Computed values

According to r²SCAN+D3(BJ), a Cs4RuO4(100) slab in I4/m, No. 87 (17.0 Å film) (remark: not the ground state) has a total magnetic moment per atom of 0.22 μ_B/atom.
At the r²SCAN level, a neutral vacant Sb site in Rh2PdSb in I4/mmm, No. 139 (32-atom cell, from the pure elements) shows a formation energy of 3.86 eV.
At the r²SCAN+SOC level, a Hf dopant on a Ta site (site 1 of 3) in Ta3Nb2C2N3 in P3m1, No. 156 (1 in 12) shows a N(E) within ~0.4 eV of E_F of 0.447 states/eV per atom.
According to HSE, a neutral B interstitial in TaNiP in Pnma (24-atom cell, from the pure elements) (remark: doubtful: it includes the strain energy of another functional's geometry) has a formation energy of 3.47 eV.
According to PET-MAD-S 1.6 (machine-learned potential), YAu2Ga2 in P4/nmm has a Hill-averaged shear modulus G_H of 30.21 GPa, a VRH Young's modulus of 82.76 GPa, a single-crystal elastic constant C11 of 137.0 GPa, a single-crystal elastic constant C12 of 73.00 GPa, a single-crystal elastic constant C13 of 99.03 GPa and a single-crystal elastic constant C33 of 150.6 GPa.
According to TPSS, TiNbRuAl5 in P4/mmm has a cell volume per atom of 15.3 Å³ per atom.
According to vdW-DF-cx, a two-dimensional structure of PbO in P63mc, No. 186 (1 layer) has an ionization potential of 4.49 eV.
At the HSE level, a Nb2MoZn(110) slab in P4/mmm, No. 123 (6.9 Å film) shows a N(E) within ~0.2 eV of E_F of 0.669 states/eV per atom.
According to HSE, a Rh5CoAl4(110) slab in P4/mmm, No. 123 (8.3 Å film) has a N(E) within ~0.2 eV of E_F of 0.308 states/eV per atom, a spin polarization near E_F of 2.53 % and a maximum local spin moment of 2.469 Bohr magnetons.
According to HSE, a Sc3Cu4Si2(10-10) slab in P-62m, No. 189 (5.5 Å film) has a work function φ of 3.44 eV.
According to LDA, Ir4Ni5 in I4/mmm, No. 139 has a N(E) within ~0.2 eV of E_F of 1.595 states/eV per atom.
At the r²SCAN level, the (100) surface of UBi2 in P4/nmm (4.4 Å film) (remark: not the ground state) shows a total magnetic moment per atom of 0.71 μ_B/atom.